First-principles data

DD-r²SCAN predicts that Mg on Si's site in alpha-quartz SiO2 (P3221) (in its lowest form at each charge) (remark: not checked against measurements) has a transition level ε(-/2-) measured from the VBM of 4.87 eV, a pressure coefficient of ε(-1/-2) − EV of -11 meV/GPa and a shift per unit pressure of the (-1/-2) trap depth measured from the conduction band edge, EC − ET of 140 meV/GPa.
G0W0 from r²SCAN + r²SCAN+rVV10 relaxation energies predicts that interstitial Ni in 2H-WS2 (P63/mmc) (remark: a lower state may be missing; less sure for a partly filled d or f shell; not converged with the cell's size; not checked against measurements) has a transition level ε(+/0) measured from the VBM of 0.03 eV.
As measured, AlN (P63mc) has a defect level below the conduction band of 62 meV (for Si, donor ionization energy, Si on cation site) and a defect level below the conduction band of 250 meV (for Si, donor ionization energy). r2SCAN predicts that a Si(N) center in AlN (overall spin moment 2 μB when the defect charge is +1, 1 μB when it is 0) (remark: this method missed its lab check) has a transition level ε(+/0) measured from the VBM of 1.74 eV and a transition level ε(+/0) measured down from the CBM of 3.16 eV.
dielectric-dependent range-separated hybrid r²SCAN gives interstitial Sn inside the layer in free-standing monolayer 1T-SnS2 (remark: the same atoms are lower as another defect; such values missed their lab check) a transition level ε(0/-) measured from the VBM of 3.22 eV, a transition level ε(0/-) measured down from the CBM of 0.37 eV, a CTL (0/-1) w.r.t. vacuum of -4.81 eV, a transition level ε(-/2-) measured from the VBM of 3.58 eV, a transition level ε(-/2-) measured down from the CBM of 0.00 eV and a CTL (-1/-2) w.r.t. vacuum of -4.44 eV.
DD-r²SCAN predicts that C on O's site in beta-Ga2O3 (C2/m) (on the O site with 3 Ga neighbours at a mean 1.91 Å, net spin 1 μB at charge +3 and 0 μB at charge +2, in a metastable form at charge +2) (remark: it has rearranged away from the named sites; one charge is never the lowest (negative U)) has a transition level ε(3+/2+) measured from the VBM of 3.35 eV and a transition level ε(3+/2+) measured down from the CBM of 2.19 eV.
DD-r²SCAN predicts that a Cᵢ-Hᵢ pair in C (Fd3̄m) (most favourable atomic arrangement for each defect charge) has a transition level ε(+/0) measured from the VBM of 1.07 eV, a pressure coefficient of ε(+1/0) − EV of 1 meV/GPa and a shift per unit pressure of the (+1/0) trap depth measured from the conduction band edge, EC − ET of 4 meV/GPa.
DD-RSH-CAM predicts that a P(Ge) center in cristobalite-like GeSe₂ (I4̄2d) (remark: this method missed its lab check) has a transition level ε(+/-) measured from the VBM of 1.83 eV and a transition level ε(+/-) measured down from the CBM of 1.04 eV.
r2SCAN predicts that Li on Ga's site in wurtzite GaN (P63mc) (net spin 1 μB at charge -1 and 0 μB at charge -2) (remark: this method missed its lab check) has a transition level ε(-/2-) measured from the VBM of 0.72 eV and a transition level ε(-/2-) measured down from the CBM of 1.65 eV.